Computed values

Crystal & Space group & Case & Method & Remark & Result & observed \\
\hline
trigonal Na$_{3}$InCl$_{6}$ & P$\bar{3}$1c & (0001) slab, t$_{film}$ = 18.5 Å & DFT-PBEsol & - & ionization energy 8.23 eV & - \\
La$_{2}$CoPdC & P4/mmm & - & PET-OMat-S (machine-learned potential) & - & bulk modulus 92 GPa & - \\
U$_{2}$PN$_{2}$ & P$\bar{3}$m1 & (10$\bar{1}$1) slab, t$_{film}$ = 5.8 Å & PBEsol+SOC & - & largest spin moment on one atom 1.431 μB; largest orbital moment on one atom, in size 1.764 μB & - \\
AuIn$_{3}$SnSb & Pmm2 & substitutional Bi on the Sn site, 1 in every 4 substituted & DFT-r2SCAN & - & density of states within about 0.4 eV of the Fermi level 0.456 states/eV per atom & - \\
K$_{2}$BaTa$_{3}$O$_{9}$ & P$\bar{3}$m1 & neutral interstitial Ba, relative to the pure elements, supercell of 30 atoms & MS0 & doubtful: it includes the strain energy of another functional's geometry & formation energy 5.38 eV & - \\
CaMn2NAs & Cmcm & neutral N vacancy, 30-atom cell & BEEF-vdW & doubtful & net spin moment of the cell 0.003 μB; largest spin moment on one atom 3.765 μB & - \\
SrPdRhGe$_{2}$ & I$\bar{4}$m2 & neutral Ge antisite on the Pd site, relative to the pure elements, supercell of 25 atoms & r2SCAN+rVV10 & - & formation energy 1.47 eV & - \\
BaSrSnGeN4 & I-4 & - & DFT-PBEsol & - & mean electronic relative permittivity 6.494; long-wavelength refractive index (mean over directions) 2.548 & - \\
Nb (niobium) & Cccm & - & DFT-HSE06 & - & computed band gap 0.00 eV & Nb (phase not stated): band gap = 0 eV (a metal, no gap) \\
Cs$_{2}$RbFeF$_{6}$ & Fm$\bar{3}$m & (110) slab, t$_{film}$ = 6.5 Å & PBEsol+SOC & - & largest spin moment on one atom 4.134 μB; largest orbital moment on one atom, in size 0.014 μB & - \\
Sr$_{2}$Au$_{4}$AlSn$_{3}$ & P$\bar{4}$m2 & - & DFT-r2SCAN & - & density of states within about 0.4 eV of the Fermi level 0.368 states/eV per atom & - \\
CaMg$_{2}$CdTe$_{2}$Se$_{2}$ & I4/mmm & - & DFT (LDA) & - & hole mass (harmonic mean over directions) 0.647 m_e; shear modulus (Hill average) 33.03 GPa; Young's modulus (Hill average) 83.54 GPa; elastic constant C11 114.0 GPa; elastic constant C12 30.86 GPa; elastic constant C13 31.90 GPa & - \\